Calculated properties

V2OF4 (space group No. 2), Ti_V, substitution level 1/8 by r2SCAN+D3(BJ)-ATM => net magnetic moment of the simulation cell (spin only) 15 μB, largest atomic spin magnetic moment 2.220 μB
HfSTe (space group No. 11), N_S, substitution level 1/8 by PET-OMAD-S+D3(BJ) (machine-learned potential) => energy of substitution 0.61 eV